Compound; Space group; Theory; Average volume per atom [A^3/atom]
Sb7Te; P3m1; r2SCAN+rVV10; 30.5
O3-sodium cobalt oxide; -; HSE06; 9.3
GdBeAlO4; Pnma, #62; r²SCAN; 10.7
BeRh2O4; Pnma, #62; HSE06; 9.5
Zr3TaPb2C3; P3m1, #156; r²SCAN; 17.3
Mg2GaSbN4; P2/c, #13; r2SCAN+rVV10; 10.4
Li2Mg30Zn8O39; P-4m2, #115; r²SCAN; 9.5
AgBeGaTe3; Cm, #8; r2SCAN+rVV10; 27.3
HfSe; P-6m2; r²SCAN; 19.3
Sc2Se3; Fddd; r2SCAN+rVV10; 23.8
CsAcO2; P63/mmc, #194; r2SCAN+rVV10; 22.4
CaHf(BO3)2; R-3, #148; r²SCAN; 11.2